Calculated properties

B3LYP-D4/C-PCM run on intermediate in the aqueous cleavage of the Si-O bond of Si(OSiH3)2(CH3)-OSiH3 (a cluster model of a low-k organosilicate) by HF2⁻, 3 further explicit waters, etchant at 1 mol/L, associative path; at this point: adduct finished: length of the Si–O bond to the leaving group = 1.847 Å, internuclear separation R(Si–F) of the new bond = 1.778 Å, entering group–reaction centre–leaving group bond angle = 176 degrees